Computed values

## L10 MnIr [P4/mmm], (101) surface, terminated by MnIr over MnIr
r²SCAN results
electron work function: 4.90 eV

## Mg2Au3Al [Cmmm], (130) surface, ending in Au over Mg2Al
r²SCAN results
electron work function: 4.13 eV

## MnFe(PO$_4$)$_2$ [Pmn2$_1$], (100) surface, terminated by 2 O over MnFeP$_2$O$_4$
r2SCAN+U results
Δz of surface O (positive away from the slab center): -0.09 Å

## stannite-type CuZn$_2$InS$_4$, antisite In on the Zn sublattice
HSE results
trap level E$_t$ − E$_v$ (0/+1): 2.01 eV
donor ionization energy (0/+1): 0.03 eV

## FeAlO(PO$_4$) [P2$_1$/c], (001) surface, terminated by O over half a layer of O and FeO$_2$, from the bulk band edges
r2SCAN+U results
electron affinity (EA): 3.25 eV

## CsSb$_2$F$_7$ [C2/c], (100) surface, terminated by half a layer of Cs over F
r²SCAN results
specific surface energy: 0.27 J m-2

## ilmenite-type MgGeO$_3$ [R$\bar{3}$], (01$\bar{1}$2) surface, terminated by O over O and Mg
r²SCAN results
position of filled surface states above the valence band edge: 0.60 eV
E$_{CBM}$ − E$_{SS}$ (lowest unoccupied surface state): 0.37 eV
scalar surface stress ½ Tr f (positive if tensile): 0.8 N/m

## Cu$_2$NiMn$_3$O$_8$ [R$\bar{3}$m], (0001) surface, terminated by half a layer of Ni over Cu
r²SCAN results
scalar surface stress ½ Tr f (positive if tensile): -1.0 N/m